DFT results

At the DFT-r2SCAN level, Sc4GeTe3 (space group Cmmm) shows a computed electronic band gap of 0.00 eV.

According to DFT-HSE06, a vacancy on the tin sublattice in rutile tin dioxide (space group P4₂/mnm, no. 136) (remark: v_Sn(0) can rearrange into a lower defect; the host may rearrange around v_Sn(0); v_Sn can rearrange into a lower defect; another spin is within 0.1 eV) has a defect magnetic moment μ in the q = 0 state of 0 Bohr magnetons.